Simulation summary

We ran DFT-r2SCAN on the cubic RhCuAl2(110) surface [Fm-3m] and found that its surface energy is 1.48 J/m2.

We ran DFT-r2SCAN on monoclinic AlNbO4 [C2/m] and found that its optical dielectric constant is 3.90, its frequency of the lowest Γ-point optical mode is 125 1/cm, its maximum zone-center phonon frequency with LO-TO splitting is 1041 1/cm, its frequency of the softest polar mode is 222 1/cm and its Δn(0) is 0.85.

When tetragonal TaVIr2Si2 [P-4m2] is calculated with DFT-r2SCAN, the K_0 is 222 GPa.

We ran Boltzmann equation in r2SCAN on orthorhombic SnWO4 [Pnna] (temperature: 300) and found that its isotropic average of the lattice thermal conductivity tensor at 300 K (Boltzmann transport, r2SCAN meta-GGA) is 1.91 W/m·K, its minimum over directions of the lattice thermal conductivity κ_l at 300 K from r2SCAN Boltzmann transport is 1.80 W/m·K, its max/min LTC anisotropy at 300 K (DFT-r2SCAN + BTE) is 1.16, its average phonon linewidth-to-frequency ratio at 300 K from the Boltzmann transport equation with r2SCAN is 5.47 % and its Wigner coherence term as a fraction of the total lattice thermal conductivity at 300 K (r2SCAN, Boltzmann transport) is 28.85 %.

We ran DFT-r2SCAN on monoclinic Ti2Ta2O9 [P2/m] and found that its D_calc is 6.05 g/cm³, its ΔE vs. competing phases is 17 meV atom⁻¹ and its E_coh is 7.09 eV/atom.

When tetragonal LaCuSbO [P4/nmm] is calculated with r2SCAN+rVV10, the D_calc is 6.99 g/cm³, the ΔE vs. competing phases is 17 meV atom⁻¹, the E_coh is 5.36 eV/atom and the electronic density of states at the Fermi level N(E_F) is 0.35 per eV per atom.

When orthorhombic RbPd2P2 [Cmcm] is calculated with DFT-r2SCAN, the D_calc is 5.07 g/cm³, the ΔE vs. competing phases is -14 meV atom⁻¹, the E_coh is 3.73 eV/atom and the electronic density of states at the Fermi level N(E_F) is 0.28 per eV per atom.

When trigonal AgScP2Se6 [P-31c] is calculated with r2SCAN+rVV10, the K_0 is 28 GPa.

We ran DFT-HSE06 on tetragonal Cu2CdGeSe4 and found that its formation energy is -0.47 eV/atom.

We ran DFT-r2SCAN on MgZn4InAlO8 [R3m] (remark: or more) and found that its largest principal effective mass of holes is 50 m_0.

We ran derived from AMSET without the carriers' screening of phonons (r2SCAN's bands fitted to HSE06's, with spin-orbit coupling), and from the phonons' Boltzmann equation (r2SCAN+rVV10) on CdTe2 [Pa-3] (temperature: 300) and found that its n-type zT_max at 600 K with κ_lat extrapolated from 300 K is 1.36.

When YCoSn [P-62m] is calculated with DFT-r2SCAN, the volume is 20.2 Å³ per atom.

When rhombohedral LaHfN2 [R-3m] is calculated with DFT-r2SCAN, the D_calc is 10.04 g/cm³, the ΔE vs. competing phases is -9 meV atom⁻¹, the E_coh is 6.77 eV/atom and the electronic density of states at the Fermi level N(E_F) is 0.27 per eV per atom.

When the hexagonal PbY4Si3O13(11-20) surface [P6_3] is calculated with DFT-r2SCAN, the surface energy is 1.46 J/m2.

We ran DFT-r2SCAN on tetragonal SrCa4Ir [I4/m] and found that its K_0 is 18 GPa.

When triclinic Zr3TiNb4O12N4 [P1] is calculated with DFT-HSE06, the optical dielectric constant is 6.44, the frequency of the lowest Γ-point optical mode is 82 1/cm and the maximum zone-center phonon frequency with LO-TO splitting is 832 1/cm.

We ran DFT-r2SCAN on hexagonal Li4IrCu [P6/mmm] and found that its net spin moment is 0.00 Bohr magnetons per atom.

We ran the Boltzmann equation for a metal (r2SCAN, scaled by Ziman's formula, with PBEsol's spin-orbit correction) on HfTi2B6 [P6/mmm] (spin-orbit: if heavy) and found that its resistivity due to phonon scattering at 77 K, calculated with Ziman's formula is 0.30 micro-ohm cm.

We ran perturbation theory (r2SCAN) on Na3HTe [Pnma] and found that its electronic relative permittivity ε_el provided to AMSET is 4.0.

When CdZn4O5 [P-4m2] (temperature: 300) is calculated with Boltzmann equation in PET-MAD, on a structure that the potential relaxed and DFT didn't, the off-diagonal share of the lattice thermal conductivity at 300 K in an MLIP-based BTE calculation is 2.29 %, the four-phonon scattering rate normalized to the total rate for heat-carrying phonons at 300 K (BTE with MLP force constants) is 10.4 %, the mean free path above which phonons carry half of the heat at 300 K (Boltzmann transport, machine-learned potential) is 34.5 nm, the a-axis lattice thermal conductivity at 300 K (BTE, machine-learned potential) is 20.88 W/m·K, the bb component of the lattice thermal conductivity tensor at 300 K (BTE with MLIP force constants) is 20.88 W/m·K and the lattice thermal conductivity along the c axis at 300 K (BTE, MLIP) is 9.79 W/m·K.

When CaPd3O4 [Pm-3n] is calculated with DFT-r2SCAN, the D_calc is 7.35 g/cm³, the ΔE vs. competing phases is -104 meV atom⁻¹, the E_coh is 4.57 eV/atom and the electronic density of states at the Fermi level N(E_F) is 0.13 per eV per atom.

When monoclinic CaTh2O5 [P2_1/c] is calculated with r2SCAN with independent particles and HSE06's gap, at long wavelengths, the Δn(ω→0) in the IPA is 0.035 and the independent-particle refractive index in the long-wavelength limit is 2.01.

We ran DFT-HSE06 on monoclinic ScGa7N8 [Cm] and found that its computed band gap is 3.38 eV.

When orthorhombic GaAsO4 [Cmmm] (temperature: 300) is calculated with DFT-r2SCAN, the κ_L,c(300 K) from DFT (r2SCAN) + phonon BTE is 41.54 W/m·K.

We ran Boltzmann equation in r2SCAN, with Li's mass set to 108 on tetragonal LiAlS2 [I-42d] (temperature: 300, mass of: Li, mass: 108.0) and found that its share of κ_lat due to interband phonon tunnelling at 300 K (r2SCAN, Boltzmann equation, mass substitution on one element) is 2.17 %, its Γ_4ph/Γ_total of heat-carrying phonons at 300 K (r2SCAN, BTE, mass of one element changed) is 10.8 %, its phonon mean free path at 50% cumulative lattice thermal conductivity at 300 K (BTE, r2SCAN, one element's mass changed) is 212.5 nm, its κ_ph,a (300 K, r2SCAN BTE, modified mass for one atomic species) is 6.43 W/m·K, its κ_L along b at 300 K (r2SCAN, phonon BTE, modified mass for one element) is 6.43 W/m·K and its phonon thermal conductivity in the c direction at 300 K from the BTE with r2SCAN force constants and one element assigned a different mass is 6.48 W/m·K.

We ran isotropic Eliashberg theory in r2SCAN on monoclinic TiV2C3 [C2/m] (spin-orbit: if heavy) and found that its T_c (iso. Eliashberg, r2SCAN, incl. any SOC correction) is 9.2 K.

When monoclinic TlInS2 is calculated with r2SCAN+rVV10, the formation energy is -0.68 eV/atom.

When monoclinic PbSnS2 [P2_1/m] (temperature: 600, bands: hse06, carriers: electrons, doping: 19) is calculated with AMSET without the carriers' screening of phonons (r2SCAN's bands fitted to HSE06's, without spin-orbit coupling), the AMSET electron drift mobility at T = 600 K is 49 cm2/V·s, the electron mobility μ_e at 600 K along the second-highest-mobility axis (AMSET) is 51 cm2/V·s, the fraction of electron scattering due to polar phonons in the pure crystal at 600 K is 95 %, the Fröhlich scattering rate for electrons in the pristine material at 600 K is 106.3 per ps, the electron mobility at n = 10¹⁹ cm⁻³ and 600 K (AMSET) is 44 cm2/V·s and the electron conductivity σ_n at 600 K (10¹⁹ electrons/cm³, AMSET) is 71 S/cm.

We ran B3LYP on monoclinic GeO2 [C2/m] and found that its computed band gap is 4.93 eV. Experiment gives GeO2 (amorphous) an optical gap of 5.6 eV (absorption edge, fused glass).

When CuMg3O4 [I4/mmm] is calculated with r2SCAN+U+rVV10, the K_0 is 173 GPa.

When monoclinic AgBiO2 [P2_1/m] is calculated with DFT-r2SCAN, the net spin moment is 0.00 Bohr magnetons per atom.

When orthorhombic Zr2B3 [Cmcm] (spin-orbit: if heavy) is calculated with DFT-r2SCAN, the r2SCAN electron-phonon resistivity at 300 K in the lowest-resistivity direction, including any SOC correction is 13.62 micro-ohm cm, the resistivity anisotropy ρ_max/ρ_min (r2SCAN, with any spin-orbit correction) is 2.10, the ρ_ph(77 K) from Ziman's formula (r2SCAN, with any SOC correction) is 1.54 micro-ohm cm, the temperature coefficient of the phonon-limited resistivity at 300 K is 0.451 % per K, the Drude momentum relaxation time of electrons at 300 K in r2SCAN, with any spin-orbit coupling correction included is 14.4 fs and the ħω_p (r2SCAN, incl. any SOC correction) is 4.09 eV.